DFT results

Task: estimate the r²SCAN result for Ba<sub>2</sub>Fe<sub>2</sub>O<sub>5</sub> in P-6m2, no. 187.
Answer: atomic volume 16.0 Å³/atom

Task: estimate the r2SCAN+rVV10 result for EuIBr in Pnma, no. 62.
Answer: theoretical minimum direct band gap 1.08 eV

Task: estimate the PBEsol against the same mixture result for Hf<sub>2</sub>Pd<sub>3</sub> in P4/mmm, no. 123 (compare: mixture).
Answer: ΔE vs. competing-phase mixture (PBEsol) 105 meV per atom

Q: What does an independent-particle absorption spectrum (r2SCAN, shifted to HSE06's gap) give for SrZrF6 in Cmme (gap: HSE06, wavelength: 589, thickness: 500)?
A: The theoretical optical absorption edge minus bandgap is 0.16 eV, the polarization anisotropy of the absorption onset is 0.19 eV, the absorption coefficient at 589 nm is 0.00 per μm, the maximum theoretical power conversion efficiency (PCE) of a solar absorber layer 500 nm thick is 0.0 %, the real refractive index (589 nm) is 1.54 and the birefringence at a wavelength of 589 nm is 0.021.

Q: What does r²SCAN give for CaLu2HfO6 in Pmn21?
A: The enthalpy of formation is -3.65 eV per atom.

Q: What does HSEsol give for K<sub>2</sub>AgRhCl<sub>6</sub> in P2<sub>1</sub>/c, no. 14?
A: The net magnetic moment μ is 0.00 μB per atom.

Q: What does r²SCAN give for La<sub>4</sub>Cd<sub>2</sub>As<sub>5</sub> in P-3m1, no. 164?
A: The theoretical band gap E<sub>g</sub> is 0.00 eV.

Task: estimate the r²SCAN result for Cs<sub>2</sub>ScRe(CN)<sub>6</sub> in Fm-3m, no. 225.
Answer: enthalpy of formation -0.53 eV per atom

Task: estimate the r2SCAN+U result for BaCoIO<sub>6</sub> in P312, no. 149.
Answer: net magnetic moment μ 0.00 μB per atom

Q: What does r²SCAN give for MgZnTe2 in I-42d?
A: The atomic volume is 31.1 Å³/atom.

Q: What does PBE give for BiRhTe3 in Pnma?
A: The atomic volume is 29.1 Å³/atom.

Q: What does r²SCAN give for B<sub>8</sub>Se<sub>12</sub>S<sub>3</sub>I<sub>6</sub> in P2<sub>1</sub>/m, no. 11?
A: The atomic volume is 30.9 Å³/atom.

Task: estimate the HSE06 result for TiBAsO<sub>6</sub> in Fdd2, no. 43.
Answer: theoretical band gap E<sub>g</sub> 5.51 eV

Task: estimate the PBE result for CsRbAu2 in Amm2.
Answer: theoretical minimum direct band gap 0.25 eV

Q: What does r2SCANh give for HfNH in F-43m, no. 216?
A: The enthalpy of formation is -1.35 eV per atom.

Q: What does HSE06 give for KHTeOF<sub>4</sub> in P2<sub>1</sub>, no. 4?
A: The theoretical band gap E<sub>g</sub> is 6.79 eV.

Task: estimate the r²SCAN result for Er<sub>7</sub>Au<sub>2</sub>Po<sub>2</sub> in Imm2, no. 44 (element: F).
Answer: magnitude of ΔV per incorporated F atom 7.2 Å³

Q: What does PBEsol against the same mixture give for ZrTi<sub>2</sub>Si<sub>6</sub> in Cmcm, no. 63 (compare: mixture)?
A: The ΔE vs. competing-phase mixture (PBEsol) is 14 meV per atom.

Q: What does HSE06 give for KRaCl<sub>3</sub> in Cmcm, no. 63?
A: The theoretical minimum direct band gap is 6.16 eV.

Q: What does r²SCAN give for LiCuF<sub>4</sub> in P-3, no. 147?
A: The D<sub>calc</sub> is 4.01 g/cc and the cohesive energy per atom is 3.66 eV per atom.

Q: What does r2SCAN+U give for NiCrF<sub>4</sub> in Cmmm, no. 65?
A: The D<sub>calc</sub> is 4.23 g/cc and the E<sub>compound</sub> − E<sub>competing</sub> phases is 146 meV per atom.

Task: estimate the r²SCAN result for BaCoO3 in P63/mmc.
Answer: enthalpy of formation -1.96 eV per atom

Q: What does r²SCAN give for HfTaB<sub>4</sub> in P6/mmm, no. 191?
A: The atomic volume is 9.5 Å³/atom.

Q: What does r²SCAN give for SrFe<sub>2</sub>S<sub>3</sub> in Pm, no. 6?
A: The net magnetic moment μ is 0.00 μB per atom.

Task: estimate the r2SCAN+rVV10 result for Eu(OH)<sub>3</sub> in P2<sub>1</sub>/m, no. 11.
Answer: net magnetic moment μ 0.00 μB per atom

Q: What does r2SCAN+U give for Fe<sub>2</sub>O<sub>3</sub> in P-31c, no. 163?
A: The enthalpy of formation is -1.67 eV per atom.
In the lab, Fe2O3 (R-3c) shows a formation enthalpy of -824.2 kJ/mol.

Task: estimate the r²SCAN result for Fe8N7 in R-3m.
Answer: enthalpy of formation 0.00 eV per atom

Task: estimate the r²SCAN result for ScVRe in Imma, no. 74 (without spin polarization).
Answer: enthalpy of formation -0.21 eV per atom

Task: estimate the r2SCANh result for ZnIn2S4 in I-4.
Answer: enthalpy of formation -0.85 eV per atom

Q: What does r2SCAN+rVV10 give for NaHfVSe4 in Cm?
A: The highest magnetic moment on any atom is 1.81 Bohr magnetons, the magnetisation μ<sub>0M</sub> is 0.00 T and the min(E<sub>non</sub>-FM) − E<sub>FM</sub> is -4 meV per magnetic atom.

Q: What does r²SCAN give for TiCrBe<sub>4</sub> in P-3m1, no. 164?
A: The bulk modulus K is 121 GPa.

Q: What does PBE give for Na<sub>2</sub>PtS<sub>3</sub> in C2/m, no. 12?
A: The atomic volume is 19.7 Å³/atom.